DFT results

LAK on r2SCAN geometries run on am-InGaZnO₄, Ga atom (bonded to 4 O; 3.57 Å from the defect) at an O vacancy holding one H (charge -1; as H on metal; the missing O was bonded to 3 In; nearest metals In at 1.7 Å, In at 1.8 Å, In at 2.2 Å, Zn at 3.1 Å and In at 3.2 Å) (remark: such values missed their lab check; a learned potential made the glass; it may ionize in a larger cell; metals trap two of the electrons, and in HSE06 such forms are almost never as stable as charge +1) finished: quadrupole coupling C_Q of ⁷¹Ga = -16.2 MHz
HSE06 on r2SCAN geometries run on amorphous GaZnO_x (Ga/Zn = 2/1), Ga atom (bonded to 4 O; 3.65 Å from the defect) at an O vacancy (charge 0; the missing O was bonded to 2 Ga and 1 Zn; nearest metals Zn at 1.5 Å, Ga at 1.6 Å, Ga at 1.8 Å, Ga at 3.1 Å and Ga at 3.3 Å) (remark: such values missed their lab check; a learned potential made the glass) finished: quadrupole coupling C_Q of ⁷¹Ga = 15.9 MHz
LAK on r2SCAN geometries run on amorphous In-Ga oxide (In:Ga = 1:1), Ga atom (bonded to 4 O; to 5 O without the defect; 2.36 Å from the defect) at an O vacancy (charge 0; the missing O was bonded to 2 In and 2 Ga; nearest metals In at 2.0 Å, Ga at 2.0 Å, Ga at 2.4 Å, In at 2.9 Å and In at 3.4 Å) (remark: such values missed their lab check; a learned potential made the glass; the sign means little, as η is near 1) finished: quadrupole coupling C_Q of ⁷¹Ga = 13.0 MHz
LAK on r2SCAN geometries run on non-crystalline In–Ga–Zn oxide with [In]:[Ga]:[Zn] = 1:1:4, Ga atom (bonded to 4 O; 3.15 Å from the defect) at interstitial H (charge -1; as H on metal; nearest metals Zn at 1.6 Å, Zn at 1.8 Å, Zn at 2.7 Å, Zn at 3.0 Å and Ga at 3.1 Å) (remark: such values missed their lab check; a learned potential made the glass; usually not the lowest form at this charge) finished: quadrupole coupling C_Q of ⁷¹Ga = -10.8 MHz
r2SCAN with semicore states run on non-crystalline In–Ga–Zn oxide with [In]:[Ga]:[Zn] = 2:3:1, Ga atom (bonded to 5 O at 1.87 to 2.11 Å), defect-free, melt-quenched sample 6 (remark: such values missed their lab check; a learned potential made the glass) finished: quadrupole coupling C_Q of ⁷¹Ga = -15.1 MHz
r2SCAN with semicore states run on amorphous InGaO_x (In/Ga = 1/2), Ga atom (bonded to 5 O at 1.87 to 1.98 Å), defect-free, melt-quenched sample 5 (remark: such values missed their lab check; a learned potential made the glass) finished: quadrupole coupling C_Q of ⁷¹Ga = -18.2 MHz
HSE06 on r2SCAN geometries run on amorphous In-Ga-Zn oxide (In:Ga:Zn = 1:4:1), Ga atom (bonded to 4 O; 3.86 Å from the defect) at interstitial H (charge -1; as a hydroxyl; nearest metals Ga at 2.5 Å, In at 2.7 Å, In at 2.8 Å, In at 3.2 Å and Ga at 3.2 Å) (remark: such values missed their lab check; a learned potential made the glass; metals trap two of the electrons, and in HSE06 such forms are almost never as stable as charge +1) finished: quadrupole coupling C_Q of ⁷¹Ga = 14.5 MHz
HSE06 on r2SCAN geometries run on amorphous Ga-Zn oxide (Ga:Zn = 1:2), Ga atom (neighbours O at 1.79, 1.82 and 1.86 Å; H at 1.68 Å; nearest metal Zn at 3.17 Å; 1.68 Å from the defect) at an O vacancy holding one H (charge +1; as H on metal; the missing O was bonded to 1 Ga and 2 Zn; nearest metals Ga at 1.8 Å, Zn at 1.9 Å, Zn at 2.4 Å, Zn at 3.3 Å and Zn at 3.4 Å) (remark: such values missed their lab check; a learned potential made the glass) finished: quadrupole coupling C_Q of ⁷¹Ga = -12.3 MHz, field-gradient asymmetry η = 0.89
r2SCAN run on amorphous InGaO_x (In/Ga = 3/1), Ga atom (bonded to 4 O; 2.45 Å from the defect) at interstitial H (charge +1; as a hydroxyl; nearest metals Ga at 2.5 Å, In at 2.5 Å, In at 2.6 Å, In at 2.6 Å and In at 3.1 Å) (remark: such values missed their lab check; a learned potential made the glass) finished: quadrupole coupling C_Q of ⁷¹Ga = 22.3 MHz, field-gradient asymmetry η = 0.55
r2SCAN run on amorphous In-Ga oxide (In:Ga = 1:5), Ga atom (bonded to 5 O; 3.91 Å from the defect) at interstitial H (charge -1; as H on metal; nearest metals Ga at 1.6 Å, Ga at 2.1 Å, In at 2.9 Å, Ga at 3.0 Å and Ga at 3.0 Å) (remark: such values missed their lab check; a learned potential made the glass; usually not the lowest form at this charge) finished: quadrupole coupling C_Q of ⁷¹Ga = 13.4 MHz, field-gradient asymmetry η = 0.61
LAK on r2SCAN geometries run on amorphous GaZnO_x (Ga/Zn = 5/1), Ga atom (bonded to 5 O; 3.91 Å from the defect) at an O vacancy with one H 2.2 Å away (charge -1; as H on metal; the missing O was bonded to 2 Ga and 1 Zn; the metals nearest to the vacant site are Ga at 1.6 Å, Ga at 1.7 Å, Zn at 2.4 Å, Ga at 3.0 Å and Ga at 3.1 Å) (remark: such values missed their lab check; a learned potential made the glass; metals trap two of the electrons) finished: quadrupole coupling C_Q of ⁷¹Ga = -6.9 MHz
LAK on r2SCAN geometries run on non-crystalline In–Ga–Zn oxide with [In]:[Ga]:[Zn] = 2:1:2, Ga atom (bonded to 5 O; 3.86 Å from the defect) at interstitial H (charge -1; as a hydroxyl; nearest metals In at 2.6 Å, In at 2.6 Å, Zn at 2.8 Å, In at 2.9 Å and Zn at 3.1 Å) (remark: such values missed their lab check; a learned potential made the glass; it may ionize in a larger cell; metals trap two of the electrons, and in HSE06 such forms are almost never as stable as charge +1) finished: quadrupole coupling C_Q of ⁷¹Ga = 12.9 MHz
LAK on r2SCAN geometries run on non-crystalline In–Ga–Zn oxide with [In]:[Ga]:[Zn] = 1:3:2, Ga atom (bonded to 4 O at 1.82 to 2.00 Å), defect-free, melt-quenched sample 6 (remark: such values missed their lab check; a learned potential made the glass) finished: quadrupole coupling C_Q of ⁷¹Ga = 26.5 MHz
r2SCAN run on amorphous InGaO_x (In/Ga = 2/1), Ga atom (bonded to 5 O; 2.43 Å from the defect) at interstitial H (charge +1; as a hydroxyl; nearest metals Ga at 2.4 Å, Ga at 2.4 Å, Ga at 2.4 Å, In at 2.8 Å and In at 2.9 Å) (remark: such values missed their lab check; a learned potential made the glass) finished: quadrupole coupling C_Q of ⁷¹Ga = 30.9 MHz, field-gradient asymmetry η = 0.62
r2SCAN run on non-crystalline In–Ga–Zn oxide with [In]:[Ga]:[Zn] = 3:2:1, Ga atom (bonded to 4 O and 1 H; to 4 O without the defect; 1.78 Å from the defect) at an O vacancy holding two H (charge +2; as one H on metal and a hydroxyl; the missing O was bonded to 1 In, 1 Ga and 1 Zn; nearest metals Zn at 1.9 Å, Ga at 1.9 Å, In at 2.3 Å, Ga at 3.3 Å and In at 3.7 Å) (remark: such values missed their lab check; a learned potential made the glass) finished: quadrupole coupling C_Q of ⁷¹Ga = 17.0 MHz, field-gradient asymmetry η = 0.28
LAK on r2SCAN geometries run on amorphous In-Ga-Zn oxide (In:Ga:Zn = 1:2:1), Ga atom (with a share of the trapped electrons; neighbours O at 1.89, 1.95 and 1.96 Å; nearest metal Ga at 2.49 Å; 2.61 Å from the defect) at interstitial H (charge -1; as a hydroxyl; nearest metals Zn at 2.3 Å, Ga at 2.6 Å, In at 2.7 Å, In at 2.7 Å and In at 2.8 Å) (remark: such values missed their lab check; a learned potential made the glass; metals trap two of the electrons, and in HSE06 such forms are almost never as stable as charge +1; includes a lasting rearrangement of the glass) finished: quadrupole coupling C_Q of ⁷¹Ga = -27.2 MHz, field-gradient asymmetry η = 0.66
r2SCAN with semicore states run on amorphous GaZnO_x (Ga/Zn = 1/1), Ga atom (bonded to 4 O at 1.85 to 1.89 Å), defect-free, melt-quenched sample 8 (remark: such values missed their lab check; a learned potential made the glass) finished: quadrupole coupling C_Q of ⁷¹Ga = 9.1 MHz
HSE06 on r2SCAN geometries run on amorphous GaZnO_x (Ga/Zn = 1/5), Ga atom (bonded to 4 O; 3.14 Å from the defect) at an O vacancy (charge +2; the missing O was bonded to 1 Ga and 2 Zn; nearest metals Zn at 2.0 Å, Zn at 2.7 Å, Ga at 2.7 Å, Zn at 2.8 Å and Zn at 3.0 Å) (remark: such values missed their lab check; a learned potential made the glass; includes a lasting rearrangement of the glass) finished: quadrupole coupling C_Q of ⁷¹Ga = 15.4 MHz
LAK on r2SCAN geometries run on amorphous In-Ga-Zn oxide (In:Ga:Zn = 3:1:1), Ga atom (bonded to 4 O; 3.72 Å from the defect) at interstitial H (charge -1; as a hydroxyl; nearest metals Ga at 2.4 Å, In at 2.5 Å, In at 2.6 Å, Ga at 2.9 Å and In at 3.1 Å) (remark: such values missed their lab check; a learned potential made the glass; it may ionize in a larger cell; metals trap two of the electrons, and in HSE06 such forms are almost never as stable as charge +1; includes a lasting rearrangement of the glass) finished: quadrupole coupling C_Q of ⁷¹Ga = -21.4 MHz
HSE06 on r2SCAN geometries run on am-Ga₂O₃, Ga atom (bonded to 4 O; 3.31 Å from the defect) at an O vacancy (charge +2; the missing O was bonded to 3 Ga; nearest metals Ga at 2.3 Å, Ga at 2.3 Å, Ga at 2.5 Å, Ga at 3.1 Å and Ga at 3.1 Å) (remark: such values missed their lab check; a learned potential made the glass) finished: quadrupole coupling C_Q of ⁷¹Ga = 30.3 MHz
LAK on r2SCAN geometries run on non-crystalline In–Ga–Zn oxide with [In]:[Ga]:[Zn] = 4:1:1, Ga atom (bonded to 4 O; 3.94 Å from the defect) at an O vacancy (charge 0; the missing O was bonded to 4 In; nearest metals In at 1.6 Å, In at 1.9 Å, In at 2.0 Å, In at 2.7 Å and In at 3.6 Å) (remark: such values missed their lab check; a learned potential made the glass) finished: quadrupole coupling C_Q of ⁷¹Ga = 20.6 MHz
LAK on r2SCAN geometries run on amorphous In-Ga-Zn oxide (In:Ga:Zn = 2:1:1), Ga atom (with a share of the trapped electrons; neighbours O at 1.93, 1.93, 2.00 and 2.27 Å; nearest metal Ga at 2.56 Å; 1.59 Å from the defect) at an O vacancy (charge 0; the missing O was bonded to 1 In, 2 Ga and 1 Zn; nearest metals Ga at 1.6 Å, Ga at 1.6 Å, In at 2.2 Å, Zn at 2.4 Å and In at 3.7 Å) (remark: such values missed their lab check; a learned potential made the glass) finished: quadrupole coupling C_Q of ⁷¹Ga = 19.0 MHz, field-gradient asymmetry η = 0.54